DFT results

compound, space group, system, method, remark, result, experiment
cubic strontium nickel tungstate, #225, -, DFT-r2SCAN, doubtful, directional harmonic mean hole mass ⟨1/mh*⟩⁻¹ 0.684 mₑ, -
WAlN2, P3m1, -, DFT-PBE, -, cell parameter a 2.997 angstrom; unit-cell edge length c 5.803 angstrom; crystallographic density Dx 8.786 g cm⁻³; mean nearest-neighbour distance 1.908 angstrom; distance from aluminum to the closest atom in its first coordination shell 1.851 angstrom; maximum first-shell bond length around aluminum 1.885 angstrom, -
ordered MgGe0.5Si0.5N2, #7, uniaxially strained by +1.5% along [100], DFT (LDA), -, "strain-induced change in total energy 2.009 meV/atom; uniaxial stress (+ tensile, − compressive) 4.059 GPa", -
Sr2TiSnO6, #123, -, MACE-MPA-0 (machine-learned potential), -, atomic volume 13.0 Å3/atom, -
MgCd7Se3Te5, Cm, +1% uniaxial strain along [010], HSE06@PBE, -, calculated Eg^dir 1.305 eV, -
TaNbO5, Pm, -1.2% biaxial strain in the (001) plane, DFT-PBEsol, -, cell parameter a 3.792 angstrom; b 3.806 angstrom; unit-cell edge length c 6.829 angstrom; crystallographic density Dx 6.203 g cm⁻³; mean nearest-neighbour distance 1.903 angstrom; distance from tantalum to the closest atom in its first coordination shell 1.910 angstrom, -
Ba4V6MoO16, #42, -, DFT-r2SCAN, -, net magnetization 0.00 Bohr magnetons per atom, -
Si2N2O, Cmc21, "+2% uniaxial strain along [100], other dimensions held", DFT (LDA), -, "strain-induced change in total energy 4.378 meV/atom; uniaxial stress (+ tensile, − compressive) 6.279 GPa", -
In5AlP6, #115, uniaxially strained by +1.2% along [001], DFT-PBE, -, atomic volume 25.5 Å3/atom, -
Ge5SiN8, Pm, -1% uniaxial strain along [010], DFT-PBEsol, -, maximum first-shell bond length around nitrogen 1.873 angstrom; ⟨ε⊥⟩ 0.205 %, -
Ti2NbN3, #164, -, DFT-PBE, -, formation enthalpy -1.47 eV per atom, -
WTi3, #10, -, PBE+SOC, -, N(E) within ~0.2 eV of EF 1.437 states/eV per atom; Fermi velocity averaged over the Fermi surface 2.163 10⁵ m/s, -
MgTl2FeF7, #74, -, PBE+U, -, maximum atom-resolved spin moment 4.430 μB, -
γ-tin(II) fluoride, #92, uniaxially strained by +4.5% along [001], HSE06@PBE, -, calculated Eg^dir 4.801 eV, -
PbZnSe2, #160, keeping the PbCdSe2 lattice, rev-vdW-DF2, -, calculated VBM–CBM gap 0.84 eV, -
Y2AlBN4, P3m1, at 8 GPa, DFT-PBEsol, -, atomic volume 12.4 Å3/atom, -
HfWSe5, #107, pressurized to 2 GPa, DFT-PBE, -, N(E) within ~0.2 eV of EF 0.557 states/eV per atom, -
α-cristobalite SiO2, P41212, at 6 GPa, DFT-PBEsol, -, cell parameter a 4.681 angstrom; unit-cell edge length c 6.301 angstrom; crystallographic density Dx 2.890 g cm⁻³; mean nearest-neighbour distance 1.618 angstrom; distance from silicon to the closest atom in its first coordination shell 1.618 angstrom; maximum first-shell bond length around silicon 1.623 angstrom, "SiO2 (low cristobalite, P41212) at ambient pressure: density = 2.3 g/cm³ (296 K); SiO2 (α-cristobalite, P41212) at ambient pressure: a = 4.972, c = 6.922 Å"
RbCd2AsSe, I-4m2, -, DFT-PBEsol, -, atomic volume 32.5 Å3/atom, -
BaSnN3, #221, pressurized to 6 GPa, DFT-r2SCAN, -, minimum optical phonon frequency ω_min at the Γ point (imaginary modes negative) 134.3 1/cm, -
SrMgHfTiO6, #47, -, DFT-PBEsol, doubtful, directional harmonic mean hole mass ⟨1/mh*⟩⁻¹ 1.460 mₑ, -
MgSiSb2, #33, -, DFT-PBEsol, -, atomic volume 30.1 Å3/atom, -
RuFeGa2, #123, pressurized to 6 GPa, PW91, -, N(E) within ~0.2 eV of EF 0.990 states/eV per atom; Fermi velocity averaged over the Fermi surface 3.128 10⁵ m/s; degree of spin polarisation around EF -55.99 %; maximum atom-resolved spin moment 0.999 μB, -
TiTa2NbN4, #160, -, DFT-r2SCAN, -, formation enthalpy -1.26 eV per atom, -